At the GGA-PBEsol level, Tl2ZnF4 in I4/mmm, #139 shows a calculated smallest direct gap of 3.502 eV.

According to r²SCAN+D3(BJ), a (010)-oriented surface of La2ZnIrO6 in P21/c, #14 (5.7 Å film) has an electron affinity χ of 4.27 eV.

At the LDA level, H substituting for O (site 4 of 4) in BaPbZr2O6 in Cm (1 in 18) (remark: doubtful: it includes the strain energy of another functional's geometry) shows a substitution energy E_sub of 5.32 eV.

According to BEEF-vdW, Sb substituting for Sn (site 2 of 2) in a sheet of HfSn2PtSe8 (1 in 6) has a work function φ of 5.66 eV.

At the SG4 level, a Sn(As) center (next to 1 Ga and 3 In) in In5GaN4As2 in P1, #1 (1 in 4) (remark: doubtful: it includes the strain energy of another functional's geometry) shows a substitution energy E_sub of 1.31 eV.

According to rev-vdW-DF2, a (100)-oriented surface of Pd4Au4Ag in I4/mmm, #139 (16.9 Å film) has a calculated VBM–CBM gap of 0.00 eV.

According to PET-OMat-S (machine-learned potential), a Rh(Co) center in IrCoGa2 in P4/mmm, #123 (1 in 8) has a substitution energy E_sub of -0.67 eV.

At the GGA-PBEsol level, Ti2Ta2Co in I4/mmm, #139 shows a spin polarisation near the Fermi level of -1.39 % and a largest atomic spin magnetic moment of 0.406 μB.